Relaxed structures from a DFT study of these cases:
- an O vacancy with added F near the interface of SiO2 on the polar faces of Al0.25Ga0.75N
- an O vacancy near the interface of SiO2 on the polar faces of Al0.25Ga0.75N

They can include metastable forms and reference structures, such as a clean host or a free molecule. Learned potentials proposed many of the starting structures, and made any amorphous part.

A periodic cell (Al20FGa59H6N75O73Si33, charge +1), relaxed in r2SCAN:
267
Lattice="11.4786 0 0 -0.4415 11.4701 0 0.8757 -0.6175 24.9292" pbc="T T T"
N 2.3 8.833 0.442
N 8.503 7.178 0.473
N 4.626 11.064 0.594
N 9.411 4.154 0.693
N 3.298 5.711 0.744
N 0.165 6.441 0.72
N 5.426 7.927 0.696
N 1.902 0.418 0.84
N 6.251 4.893 0.754
N 10.768 9.568 0.842
N 7.79 10.318 0.837
N 10.382 1.129 0.931
N 7.235 1.899 0.872
N 1.042 3.392 0.854
N 4.141 2.689 0.95
Ga 10.301 7.714 1.227
Ga 4.097 9.295 1.214
Ga 3.752 0.846 1.322
Ga 11.162 4.695 1.346
Ga 8.042 5.41 1.252
Ga 1.923 7.029 1.275
Ga 7.228 8.509 1.302
Al 1.065 10.07 1.278
Ga 6.802 0.079 1.352
Al 0.607 1.65 1.446
Ga 9.024 2.39 1.408
Ga 2.793 3.967 1.438
Al 5.026 6.17 1.386
Al 9.492 10.852 1.431
Ga 5.918 3.166 1.498
N 8.047 5.45 3.249
N 10.284 7.724 3.215
N 4.116 9.226 3.225
N 1.113 9.988 3.2
N 6.785 0.086 3.306
N 3.736 0.854 3.293
N 0.639 1.642 3.318
N 11.181 4.688 3.296
N 5.017 6.217 3.288
N 1.982 7.015 3.267
N 7.171 8.483 3.258
N 9.454 10.794 3.31
N 8.985 2.404 3.357
N 5.92 3.204 3.414
N 2.818 3.994 3.372
Ga 1.96 0.328 3.882
Ga 10.337 1.121 3.929
Ga 9.402 4.209 3.928
Al 6.331 4.975 3.924
Al 3.272 5.748 3.913
Ga 0.173 6.483 3.875
Ga 8.527 7.223 3.895
Al 5.434 7.988 3.867
Al 2.392 8.762 3.885
Ga 10.794 9.502 3.861
Ga 7.673 10.27 3.916
Ga 4.584 11.018 3.92
Ga 7.22 1.871 3.969
Ga 4.134 2.653 3.951
Ga 1.041 3.431 3.951
N 1.948 0.342 5.831
N 6.336 4.973 5.825
N 3.243 5.758 5.821
N 5.426 8.027 5.786
N 2.414 8.742 5.819
N 10.788 9.515 5.817
N 10.331 1.113 5.871
N 7.202 1.839 5.91
N 4.126 2.65 5.894
N 1.006 3.444 5.888
N 9.453 4.215 5.883
N 0.196 6.454 5.858
N 8.536 7.247 5.857
N 7.636 10.308 5.881
N 4.609 11.009 5.892
Al 1.938 6.985 6.426
Al 6.776 0.087 6.487
Ga 3.711 0.842 6.484
Ga 0.628 1.623 6.48
Ga 8.991 2.397 6.461
Ga 5.909 3.186 6.494
Ga 2.794 3.96 6.461
Al 11.195 4.7 6.458
Ga 8.089 5.463 6.52
Ga 5.022 6.248 6.506
Ga 10.317 7.745 6.462
Ga 7.186 8.505 6.499
Al 4.153 9.256 6.457
Ga 1.068 10.034 6.462
Ga 9.444 10.78 6.451
N 1.941 6.962 8.334
N 6.775 0.106 8.388
N 3.685 0.888 8.442
N 0.662 1.579 8.429
N 8.989 2.383 8.388
N 2.822 3.92 8.403
N 11.196 4.673 8.35
N 10.292 7.775 8.421
N 4.192 9.23 8.376
N 1.08 10.098 8.435
N 9.454 10.768 8.394
N 5.876 3.225 8.455
N 8.045 5.443 8.481
N 5.072 6.244 8.509
N 7.147 8.479 8.474
Ga 2.394 8.761 8.928
Ga 10.325 1.101 8.988
Ga 7.218 1.907 9.034
Al 4.129 2.673 8.955
Ga 1.046 3.391 9.042
Ga 9.43 4.166 9.023
Ga 3.287 5.686 9.043
Ga 0.138 6.466 8.952
Ga 7.675 10.282 9.009
Ga 4.571 11.044 9.034
Al 1.974 0.373 9.065
Al 6.327 4.947 9.146
Ga 8.531 7.238 9.107
Ga 10.797 9.541 9.089
Al 5.433 8.004 9.163
N 4.09 2.731 10.796
N 10.311 1.119 10.894
N 9.448 4.102 10.939
N 0.164 6.498 10.886
N 2.375 8.689 10.865
N 7.711 10.287 10.926
N 2.006 0.4 11.017
N 7.26 1.915 10.991
N 0.997 3.316 10.993
N 3.212 5.722 11.036
N 4.545 11.025 11.016
N 6.321 4.925 11.116
N 8.549 7.24 11.056
N 10.844 9.586 11.101
Al 1.891 6.961 11.214
N 5.356 8.071 11.165
Ga 6.8 0.106 11.524
Ga 11.209 4.678 11.536
Ga 3.822 1.002 11.558
Al 0.562 1.544 11.582
Al 9.024 2.367 11.575
Ga 5.821 3.072 11.607
Ga 1.205 10.062 11.595
Ga 9.44 10.834 11.573
Ga 2.759 3.896 11.659
Ga 8.156 5.406 11.668
Ga 10.34 7.745 11.744
Ga 7.225 8.54 11.695
Al 3.961 9.343 11.663
Ga 4.978 6.21 11.839
O 5.023 1.91 13.04
O 2.708 9.79 13.094
O 11.726 0.98 13.205
H 2.767 3.791 13.188
O 6.958 -0.079 13.292
O 9.316 2.143 13.265
O 11.377 5.132 13.279
H 10.507 7.861 13.272
O 8.694 5.196 13.379
O 7.566 8.908 13.455
O 4.96 5.976 13.664
O 9.108 11.041 13.718
Si 10.304 1.094 13.977
Si 7.526 10.404 14.041
Si 10.079 5.217 14.218
O 3.19 7.636 14.497
Si 3.021 9.235 14.643
Si 5.163 2.201 14.665
O 6.348 3.344 14.736
O 4.457 9.907 14.901
Si 4.068 6.333 14.969
O 3.692 2.67 15.16
O 10.055 6.558 15.159
O 10.151 4.006 15.268
O 2.962 5.178 15.297
O 10.589 1.449 15.522
O 5.541 0.919 15.57
O 6.96 10.47 15.56
O 1.117 3.2 15.756
O 7.683 5.644 15.808
O 1.907 9.521 15.764
Si 2.663 3.69 15.886
Si 5.392 10.824 15.862
Si 7.041 4.126 16.002
Si 11.026 2.933 16.076
Si 8.887 6.696 16.265
O 4.905 6.671 16.358
O 8.653 8.304 16.513
O 10.948 9.687 16.577
O 8.058 3.108 16.731
O 5.794 4.355 17
Si 0.986 9.389 17.108
Si 9.519 9.432 17.322
O 4.968 10.386 17.347
O 2.954 3.687 17.455
O 10.521 3.029 17.623
O 8.672 10.792 17.602
Si 5.463 5.793 17.654
O 9.362 6.172 17.72
O 1.041 7.93 17.849
Si 8.946 3.002 18.09
O 1.524 10.508 18.159
O 6.812 6.285 18.461
O 4.284 5.601 18.737
O 8.65 1.614 18.841
Si 3.011 4.581 18.789
O 1.701 5.527 18.831
O 9.968 8.983 18.819
F 5.018 2.64 18.939
Si 8.324 5.811 18.918
Si 5.025 10.68 18.94
Si 8.504 0.022 18.954
O 8.493 4.202 19.098
O 6.984 -0.382 19.235
Si 1.28 7.036 19.206
O 4.503 0.439 19.299
Si 1.877 -0.362 19.677
O 2.355 1.191 19.754
O 4.559 9.352 19.764
Si 3.872 1.955 19.879
O 3.084 3.499 19.989
O 2.483 7.722 20.033
O 8.792 6.599 20.249
O 11.462 6.844 20.172
Si 10.104 9.912 20.159
O 8.85 10.914 20.247
O 11.383 10.894 20.159
Si 3.282 8.958 20.693
O 2.304 10.244 20.734
Si 10.121 7.163 21.003
O 10.1 8.764 21.288
O 4.505 1.968 21.387
O 5.82 -0.256 22.08
O 3.631 8.548 22.23
Si 5.28 1.192 22.53
O 10.061 6.465 22.5
O 6.122 8.637 23.184
O 6.491 1.931 23.344
O 5.336 4.116 23.284
O 11.477 4.295 23.287
O 1.503 7.332 23.279
O 10.201 1.917 23.393
O 8.795 4.117 23.389
O 2.751 4.701 23.369
O 7.396 6.244 23.398
O 1.552 0.886 23.496
O 4.708 6.562 23.542
O 8.727 8.329 23.547
Si 2.685 8.372 23.547
Ga 6.015 10.377 23.545
O 8.204 -0.564 23.565
O 2.057 9.883 23.628
O 10.345 10.348 23.618
O 4.134 0.711 23.658
Ga 7.042 3.729 23.73
Ga 1.191 5.578 23.686
Si 8.957 6.741 23.653
Si 10.22 3.463 23.802
Si 6.153 7.228 23.846
Ga 11.29 0.591 23.874
Si 4.205 5.049 23.874
Si 2.746 -0.034 24
Si 8.87 9.853 23.989
H 11.585 9.037 24.749
H 8.08 1.253 24.775
H 1.951 2.773 24.757
H 5.086 2.111 24.864

A periodic cell (Al20FGa59H6N75O73Si33, charge +1), relaxed in r2SCAN:
267
Lattice="11.4786 0 0 -0.4415 11.4701 0 0.8757 -0.6175 24.9292" pbc="T T T"
N 8.503 7.157 0.479
N 2.305 8.818 0.451
N 4.633 11.041 0.594
N 9.41 4.136 0.696
N 3.301 5.697 0.733
N 0.167 6.427 0.713
N 5.427 7.91 0.692
N 6.248 4.876 0.755
N 7.793 10.297 0.839
N 1.888 0.394 0.873
N 10.381 1.111 0.937
N 7.233 1.883 0.875
N 1.04 3.375 0.859
N 10.762 9.543 0.851
N 4.138 2.677 0.959
Ga 10.297 7.693 1.231
Ga 4.1 9.278 1.219
Ga 3.752 0.827 1.312
Ga 11.161 4.681 1.345
Ga 8.04 5.391 1.254
Ga 1.926 7.015 1.273
Ga 7.228 8.49 1.303
Al 1.059 10.045 1.286
Ga 6.805 0.06 1.352
Ga 9.023 2.372 1.41
Ga 2.791 3.956 1.437
Al 5.026 6.156 1.385
Al 9.492 10.833 1.437
Al 0.602 1.636 1.462
Ga 5.918 3.15 1.502
N 10.281 7.709 3.219
N 4.113 9.213 3.228
N 1.108 9.97 3.208
N 6.784 0.073 3.308
N 3.734 0.841 3.291
N 0.633 1.631 3.33
N 11.177 4.678 3.296
N 8.043 5.437 3.25
N 5.013 6.206 3.287
N 1.979 7.002 3.265
N 7.167 8.47 3.26
N 9.451 10.78 3.316
N 8.983 2.391 3.36
N 5.917 3.192 3.418
N 2.814 3.984 3.372
Ga 1.957 0.314 3.881
Ga 10.332 1.108 3.934
Ga 4.129 2.64 3.948
Ga 9.399 4.197 3.928
Al 6.326 4.964 3.924
Al 3.268 5.738 3.913
Ga 0.171 6.472 3.877
Ga 8.523 7.21 3.896
Al 5.431 7.976 3.869
Al 2.389 8.749 3.888
Ga 10.79 9.488 3.866
Ga 7.669 10.258 3.919
Ga 4.581 11.007 3.92
Ga 7.217 1.859 3.97
Ga 1.037 3.422 3.952
N 1.943 0.333 5.831
N 6.33 4.967 5.825
N 3.237 5.753 5.821
N 5.421 8.021 5.788
N 2.409 8.734 5.822
N 10.781 9.506 5.823
N 10.324 1.103 5.874
N 7.197 1.83 5.911
N 4.12 2.642 5.892
N 0.999 3.437 5.888
N 9.447 4.207 5.884
N 0.19 6.448 5.861
N 8.53 7.24 5.859
N 7.63 10.301 5.884
N 4.604 11.001 5.892
Al 1.932 6.98 6.428
Al 6.77 0.079 6.488
Ga 3.705 0.833 6.481
Ga 0.622 1.614 6.477
Ga 8.985 2.389 6.46
Ga 5.903 3.179 6.489
Ga 2.788 3.954 6.454
Al 11.19 4.693 6.456
Ga 8.083 5.457 6.518
Ga 5.016 6.242 6.506
Ga 10.31 7.737 6.464
Ga 7.18 8.499 6.502
Al 4.146 9.249 6.46
Ga 1.063 10.026 6.465
Ga 9.437 10.772 6.456
N 11.188 4.672 8.348
N 1.93 6.963 8.339
N 6.767 0.103 8.39
N 3.675 0.885 8.439
N 0.653 1.573 8.425
N 8.982 2.379 8.386
N 5.87 3.224 8.449
N 2.813 3.92 8.395
N 10.282 7.775 8.427
N 4.182 9.228 8.379
N 1.071 10.095 8.439
N 9.445 10.765 8.4
N 8.038 5.444 8.479
N 5.063 6.245 8.509
N 7.137 8.479 8.476
Al 4.12 2.672 8.941
Ga 0.128 6.464 8.948
Ga 2.386 8.762 8.938
Ga 10.316 1.099 8.99
Ga 7.21 1.906 9.03
Ga 1.039 3.385 9.03
Ga 9.419 4.163 9.015
Ga 3.277 5.685 9.037
Ga 7.665 10.281 9.015
Ga 4.562 11.043 9.036
Al 1.965 0.371 9.065
Al 6.318 4.948 9.139
Ga 8.518 7.239 9.107
Ga 10.788 9.542 9.094
Al 5.423 8.006 9.165
N 4.077 2.739 10.778
N 10.3 1.121 10.896
N 9.439 4.103 10.929
N 0.147 6.505 10.888
N 2.363 8.694 10.879
N 7.698 10.292 10.933
N 1.994 0.404 11.017
N 7.25 1.921 10.986
N 0.988 3.313 10.978
N 3.199 5.726 11.025
N 4.532 11.03 11.018
N 6.313 4.931 11.108
N 8.531 7.25 11.061
N 10.834 9.593 11.112
Al 1.879 6.964 11.217
N 5.344 8.079 11.166
Ga 6.787 0.113 11.524
Ga 11.2 4.671 11.514
Ga 3.809 1.012 11.552
Al 0.55 1.546 11.581
Al 9.015 2.371 11.573
Ga 5.809 3.08 11.589
Ga 2.748 3.899 11.639
Ga 1.197 10.071 11.613
Ga 9.426 10.842 11.584
Ga 8.15 5.406 11.655
Ga 10.323 7.754 11.734
Ga 7.209 8.551 11.711
Al 3.948 9.351 11.674
Ga 4.967 6.216 11.824
O 4.992 1.926 13.01
O 2.684 9.82 13.112
O 11.716 0.991 13.208
H 2.741 3.794 13.169
O 6.945 -0.046 13.293
O 9.315 2.167 13.265
O 11.418 5.109 13.257
H 10.472 7.864 13.272
O 8.731 5.21 13.356
O 7.534 8.938 13.474
O 4.938 5.982 13.641
O 9.091 11.062 13.728
Si 10.295 1.112 13.983
Si 7.502 10.438 14.059
Si 10.118 5.226 14.187
O 3.212 7.683 14.486
Si 5.117 2.268 14.623
O 6.292 3.423 14.659
Si 3.02 9.275 14.665
Si 4.06 6.357 14.949
O 4.443 9.977 14.912
O 3.632 2.722 15.095
O 10.104 6.571 15.118
O 10.18 4.036 15.26
O 2.914 5.231 15.262
O 5.525 1.011 15.536
O 10.581 1.465 15.528
O 6.929 10.536 15.577
O 7.71 5.665 15.746
O 1.941 9.531 15.831
O 1.082 3.229 15.868
Si 2.628 3.742 15.868
Si 7.056 4.146 15.925
Si 5.363 10.923 15.861
Si 10.969 2.94 16.132
Si 8.919 6.689 16.224
O 4.937 6.689 16.311
O 8.67 8.291 16.462
O 8.101 3.114 16.573
O 10.982 9.628 16.623
O 5.853 4.387 16.977
Si 1.019 9.366 17.173
Si 9.54 9.362 17.336
O 3.056 3.762 17.401
O 4.888 10.575 17.353
O 10.332 3.055 17.627
Si 5.559 5.848 17.601
O 8.667 10.696 17.621
O 9.44 6.178 17.662
O 1.12 7.9 17.903
Si 8.57 2.893 18.159
O 1.489 10.507 18.242
O 6.916 6.354 18.383
F 7.006 2.489 18.6
O 4.417 5.665 18.719
Si 3.19 4.602 18.755
O 9.967 8.88 18.83
O 9.067 1.48 18.872
Si 8.411 5.829 18.875
Si 4.978 10.981 18.919
Si 8.538 -0.047 18.974
O 1.869 5.511 18.966
O 8.553 4.248 19.093
O 6.969 -0.196 19.174
O 4.555 0.862 19.16
Si 1.402 7.027 19.273
Si 1.736 -0.369 19.756
O 3.474 3.434 19.821
O 4.478 9.69 19.793
O 2.147 1.185 19.926
O 2.593 7.801 20.046
Si 3.635 1.849 20.073
O 8.888 6.587 20.221
O 11.582 6.809 20.237
Si 10.037 9.801 20.181
O 11.24 10.87 20.172
O 8.71 10.693 20.283
Si 3.287 9.094 20.723
O 2.195 10.285 20.824
Si 10.202 7.097 21.022
O 10.162 8.69 21.325
O 4.327 1.874 21.532
O 5.839 -0.259 22.081
O 3.659 8.657 22.256
O 10.085 6.409 22.522
Si 5.254 1.142 22.596
O 1.567 7.288 23.243
O 6.159 8.615 23.167
O 5.357 4.145 23.251
O 11.495 4.255 23.297
O 6.449 1.924 23.378
O 10.204 1.891 23.399
O 8.797 4.087 23.391
O 2.762 4.669 23.357
O 7.405 6.227 23.4
O 1.569 0.869 23.51
O 4.696 6.573 23.536
O 8.756 8.307 23.546
Ga 6.032 10.351 23.537
O 8.217 -0.582 23.572
Si 2.703 8.363 23.552
O 10.357 10.33 23.625
O 4.16 0.592 23.74
Ga 7.04 3.718 23.732
Ga 1.203 5.551 23.681
Si 8.968 6.718 23.656
O 1.995 9.839 23.683
Si 10.223 3.438 23.804
Si 6.159 7.212 23.841
Ga 11.3 0.573 23.877
Si 4.21 5.047 23.86
Si 2.728 -0.082 24.04
Si 8.882 9.832 23.992
H 8.081 1.237 24.778
H 1.946 2.748 24.762
H 11.584 9.021 24.759
H 5.102 2.107 24.875

A periodic cell (Al20FGa59H6N75O73Si33, charge +1), relaxed in r2SCAN:
267
Lattice="11.4786 0 0 -0.4415 11.4701 0 0.8757 -0.6175 24.9292" pbc="T T T"
N 2.276 8.857 0.438
N 8.477 7.212 0.454
N 4.593 11.077 0.621
N 9.384 4.179 0.674
N 6.22 4.908 0.731
N 3.277 5.727 0.706
N 0.143 6.46 0.698
N 5.4 7.943 0.678
N 1.012 3.404 0.848
N 10.733 9.583 0.834
N 7.762 10.339 0.824
N 1.844 0.423 0.879
N 10.344 1.143 0.929
N 7.203 1.92 0.867
N 4.117 2.711 0.975
Ga 8.009 5.433 1.223
Ga 10.274 7.729 1.215
Ga 4.069 9.304 1.22
Ga 3.711 0.867 1.322
Ga 11.136 4.714 1.33
Ga 1.905 7.044 1.254
Ga 7.198 8.53 1.291
Al 1.03 10.074 1.285
Ga 6.776 0.102 1.355
Ga 8.99 2.414 1.397
Ga 2.766 3.989 1.422
Al 5 6.184 1.367
Al 9.46 10.865 1.432
Al 0.563 1.669 1.463
Ga 5.895 3.19 1.498
N 8.02 5.461 3.224
N 1.962 7.021 3.248
N 10.262 7.73 3.202
N 7.144 8.493 3.243
N 4.092 9.231 3.224
N 1.087 9.988 3.202
N 6.761 0.097 3.303
N 3.708 0.862 3.295
N 0.609 1.653 3.326
N 8.958 2.417 3.343
N 11.157 4.699 3.278
N 4.993 6.226 3.272
N 9.428 10.8 3.306
N 5.898 3.216 3.412
N 2.794 4.008 3.36
Ga 1.933 0.333 3.875
Ga 10.304 1.133 3.918
Ga 4.11 2.665 3.938
Ga 1.019 3.448 3.938
Ga 9.377 4.223 3.909
Al 6.308 4.985 3.912
Al 3.251 5.757 3.903
Ga 0.156 6.49 3.858
Ga 8.5 7.229 3.873
Al 5.412 7.993 3.859
Al 2.37 8.764 3.878
Ga 10.768 9.508 3.854
Ga 7.644 10.277 3.905
Ga 4.559 11.025 3.912
Ga 7.196 1.883 3.961
N 1.932 0.337 5.827
N 6.317 4.972 5.813
N 3.227 5.76 5.813
N 0.187 6.451 5.841
N 8.513 7.243 5.831
N 5.408 8.025 5.779
N 2.399 8.738 5.812
N 10.768 9.513 5.812
N 10.307 1.116 5.856
N 7.181 1.838 5.9
N 4.11 2.652 5.883
N 0.993 3.449 5.873
N 9.436 4.217 5.863
N 7.61 10.306 5.865
N 4.592 11.004 5.884
Ga 0.608 1.628 6.443
Ga 8.969 2.402 6.441
Ga 2.781 3.961 6.448
Al 11.178 4.699 6.439
Al 1.925 6.985 6.422
Ga 10.295 7.73 6.426
Al 4.136 9.252 6.449
Ga 1.055 10.025 6.444
Ga 9.415 10.784 6.422
Al 6.757 0.086 6.473
Ga 3.701 0.843 6.464
Ga 5.893 3.186 6.485
Ga 8.073 5.46 6.502
Ga 5.006 6.244 6.498
Ga 7.171 8.503 6.483
N 11.186 4.664 8.329
N 1.938 6.964 8.34
N 6.758 0.097 8.375
N 3.683 0.879 8.427
N 0.648 1.579 8.389
N 8.97 2.378 8.367
N 2.822 3.914 8.392
N 10.271 7.74 8.374
N 4.179 9.219 8.377
N 1.069 10.078 8.437
N 9.418 10.767 8.366
N 5.872 3.212 8.451
N 8.034 5.426 8.46
N 5.064 6.231 8.503
N 7.138 8.468 8.458
Ga 10.311 1.105 8.932
Al 4.125 2.667 8.943
Ga 0.125 6.457 8.932
Ga 2.399 8.748 8.944
Al 1.961 0.379 8.988
Ga 7.209 1.889 9.027
Ga 1.041 3.391 9.008
Ga 9.419 4.154 9.003
Ga 3.279 5.676 9.041
Ga 10.742 9.508 8.984
Ga 7.64 10.272 8.99
Ga 4.568 11.03 9.028
Al 6.325 4.934 9.133
Ga 8.517 7.214 9.081
Al 5.43 7.99 9.146
N 10.318 1.112 10.843
N 4.101 2.697 10.793
N 1.988 0.385 10.944
N 9.45 4.073 10.919
N 0.165 6.481 10.858
N 7.676 10.27 10.93
N 7.268 1.873 10.997
N 1.017 3.301 10.953
N 3.209 5.713 11.04
N 8.552 7.197 11.027
N 2.371 8.705 10.952
N 10.769 9.532 10.979
N 4.551 10.998 11.019
N 6.331 4.9 11.106
N 5.371 8.045 11.132
Al 1.879 6.945 11.227
Ga 1.077 10.055 11.299
Ga 9.435 10.822 11.418
Ga 3.807 0.958 11.471
Al 0.566 1.547 11.514
Al 9.036 2.343 11.547
Ga 11.218 4.654 11.485
Ga 6.781 0.09 11.573
Ga 5.835 3.051 11.585
Ga 7.235 8.48 11.641
Ga 2.76 3.871 11.662
Ga 8.182 5.367 11.666
Ga 10.33 7.707 11.723
Al 4.018 9.31 11.745
Ga 4.993 6.191 11.8
O 5.142 1.894 13.046
O 11.766 0.965 13.133
O 9.305 2.043 13.24
H 2.83 3.706 13.177
O 11.463 5.069 13.231
H 10.553 7.857 13.233
O 3.275 9.619 13.338
O 6.952 -0.249 13.369
O 8.766 5.186 13.371
O 7.627 8.789 13.436
O 5.021 6.064 13.629
O 9.183 10.963 13.667
Si 10.359 1.038 13.917
Si 7.672 10.296 13.918
Si 10.165 5.131 14.168
Si 5.279 2.157 14.654
O 6.422 3.319 14.803
Si 3.257 9.156 14.896
Si 4.231 6.224 15.024
O 3.323 7.561 14.955
O 3.812 2.506 15.23
O 10.253 3.876 15.183
O 3.137 5.035 15.222
O 10.19 6.423 15.177
O 5.783 0.892 15.549
O 10.695 1.341 15.463
O 4.63 9.782 15.53
O 7.227 10.35 15.626
O 1.244 3.093 15.674
O 1.952 9.555 15.804
Si 2.777 3.591 15.85
O 7.858 5.396 15.919
Si 11.155 2.829 15.987
Si 7.197 3.905 16.111
Si 5.566 10.91 16.137
Si 9.011 6.519 16.255
O 8.591 8.105 16.34
O 5.187 6.37 16.357
O 8.381 10.713 16.469
O 10.883 9.577 16.573
O 8.223 2.809 16.711
Si 9.332 9.372 17.005
Si 0.961 9.41 17.1
O 6.04 4.083 17.239
O 3.013 3.693 17.425
O 10.71 2.918 17.553
Si 5.664 5.588 17.719
O 5.58 10.832 17.71
O 9.532 6.189 17.75
O 1.028 7.983 17.899
Si 9.158 2.827 18.051
O 1.369 10.6 18.137
O 6.981 6.157 18.512
O 9.237 9.459 18.599
Si 3.106 4.583 18.755
O 4.439 5.51 18.757
O 8.963 1.458 18.878
O 1.841 5.586 18.868
Si 8.504 5.684 18.905
O 4.346 0.978 19.029
O 8.674 4.072 18.98
Si 5.446 -0.21 19.179
Si 1.419 7.105 19.233
Si 1.565 -0.378 19.682
O 6.715 0.465 19.878
O 3.214 3.453 19.891
O 2.705 7.828 19.898
O 4.41 9.903 19.853
O 2 1.149 19.989
O 11.03 10.911 19.963
Si 3.46 1.872 20.091
Si 9.699 10.019 20.061
Si 8.232 0.835 20.179
O 8.982 6.372 20.269
O 11.633 6.958 20.259
O 8.999 -0.495 20.656
Si 3.22 9.15 20.686
O 1.961 10.175 20.717
Si 10.202 7.154 20.991
O 9.898 8.738 21.001
F 8.247 1.935 21.297
O 4.288 1.852 21.474
O 5.668 -0.271 22.195
O 3.59 8.684 22.198
O 10.126 6.576 22.532
Si 5.175 1.184 22.633
O 5.342 4.226 23.193
O 1.531 7.342 23.236
O 6.11 8.667 23.168
O 11.444 4.328 23.259
O 2.735 4.722 23.328
O 10.185 1.947 23.38
O 6.375 1.957 23.402
O 8.76 4.142 23.373
O 7.392 6.299 23.368
O 1.507 0.898 23.496
O 4.654 6.635 23.529
Si 2.68 8.407 23.534
O 8.71 8.385 23.502
O 8.156 -0.518 23.584
Si 8.948 6.802 23.637
Ga 5.974 10.39 23.597
O 10.303 10.379 23.569
Ga 7 3.729 23.705
Ga 1.175 5.598 23.669
O 2.004 9.899 23.655
O 4.053 0.757 23.785
Si 10.188 3.493 23.783
Si 4.189 5.094 23.828
Si 6.129 7.256 23.827
Ga 11.248 0.613 23.88
Si 8.833 9.898 23.977
Si 2.676 -0.024 24.052
H 11.559 9.057 24.741
H 8.04 1.269 24.771
H 1.92 2.767 24.752
H 5.093 2.131 24.89
